Simulation summary

B3LYP predicts that tetragonal Ge1 Hg1 Rb2 Se4 (I-4) has a computed band gap of 2.18 eV.
DD-RSH-CAM gives orthorhombic ordered CaS0.25Se0.75 (Cmmm) (biaxially strained by -1.2% in the (001) plane) a computed band gap of 3.59 eV.
PBEsol predicts that tetragonal Al1 Cu1 In1 Li1 Te4 (I-4) (ε = +3% along [110], all other strain components zero) has a computed band gap of 1.04 eV.
B3PW91 predicts that hafnon (hafnium silicate) (under uniaxial strain of +1.5% in the [001] direction) has a computed band gap of 7.43 eV. Experiment gives unstrained HfSiO4 (amorphous) a band gap of 6.0 eV.
optB86b-vdW gives tetragonal ordered Mg0.4Cd0.2Zn0.4S (I-4m2) a computed band gap of 2.20 eV.
HLE17 predicts that Ba2CdTe2F2 (P-4m2) (on the lattice of Ba2ZnTe2F2) has a computed band gap of 2.49 eV.
PBEsol+SOC gives tetragonal Mo1 Ru6 Ti1 (P4/mmm) a computed band gap of 0.00 eV.
N12-SX gives orthorhombic germanium selenide (Cmcm) a computed band gap of 0.00 eV. Experiment gives GeSe (Pnma) a band gap of 1.08 eV (indirect).